(100)-oriented ordered ZnSe0.2Te0.8 surface (I-4), 4.7 Å thick film by PET-MAD-S 1.6 (machine-learned potential) → surface energy per unit area 0.51 J/m2
yttrium nickel borocarbide (YNi2B2C) (I4/mmm), (100) surface plane, 7.1 Å thick film by PBE → E_vac − EF 4.09 eV
willemite-II silicon nitride, V_Si×, 28-atom host supercell, Si-rich regime by PBEsol → E_f 10.74 eV
AgP2SbSe6 (C2), sheet, 1-layer slab by PBE+D3(BJ) → direction-averaged hole mass mh (harmonic mean) 0.899 m_e
(0001)-oriented hexagonal niobium disilicide surface, 4.4 Å thick film by vdW-DF-C09 → E_vac − EF 4.28 eV [lab value: NbSi2 (P6222): work function = 4.19 eV (298 K)]
(001)-oriented anatase hafnium oxide surface (I4_1/amd), 13.1 Å thick film by HSE06@PBE → calculated min. direct gap 5.590 eV [lab value: bulk HfO2 (phase not stated): smallest direct gap = 5.9 eV]
ordered Sn0.5Si0.5O2 (P-42_1m) by SevenNet-0 (machine-learned potential) → atomic volume 10.2 Å3/atom
(10-11)-oriented ilmenite cadmium titanate surface (R-3), 17.4 Å thick film by PBEsol → surface energy per unit area 1.08 J/m2
NiAs-type nickel bismuthide by PBEsol → atomic volume 18.9 Å3/atom
MgF2 (Pa-3), (001) surface, 7.4 Å film by PBEsol → surface energy per unit area 0.87 J/m2
CdI2-type tin diselenide, sheet, 1-layer slab by SevenNet-l3i5+D3(BJ) (machine-learned potential) → enthalpy of formation -0.28 eV per atom
Si2CGe (P-4m2), neutral Ge vacancy, 32-atom cell by PBEsol → density of states within about 0.4 eV of the Fermi energy 0.162 states/eV per atom